Computed values

1. Cl-covered m-HfO2(-111) (terminal: 2.3 nm⁻², bridging: 6.9 nm⁻²), reaction Cl* + Hf(NMe2)4 → NMe2* + HfCl(NMe2)3 (Hf(NMe2)4 = tetrakis(dimethylamido)hafnium), supercell area of 1.31 nm²: rev-vdW-DF2//r2SCAN+rVV10 (remark: not checked against measurements; includes the strain of a crowded layer) final-state energy with products adsorbed, relative to reactants at infinite separation -0.61 eV, reaction energy from the separated reactants to the separated products -0.06 eV, desorption energy E_des of the gas-phase product 0.55 eV
2. clean (100)-oriented TiN surface, tricarbonyl(trimethylenemethane)ruthenium adsorbed on a full inhibitor layer of 1,3-diisopropylimidazol-2-ylidene (bound by IiPr → C9H15N2* + ½ H2; 1.7 per nm²), supercell area of 1.78 nm²: transition-state theory on r2SCAN+rVV10 (remark: not checked against measurements; its electronic state is in doubt; with estimated vibrations) Arrhenius activation energy E_a,des for desorption of the intact molecule, T = 250 °C 0.87 eV, log₁₀ of the Arrhenius prefactor for desorption of the intact molecule, in s⁻¹, at 250 °C 19.3, log10 k_des (k_des in s⁻¹) for desorption of the intact molecule at 150 °C 9.0, log10 k_des (k_des in s⁻¹) for desorption of the intact molecule at 250 °C 11.0, log10 k_des (k_des in s⁻¹) for desorption of the intact molecule at 350 °C 12.3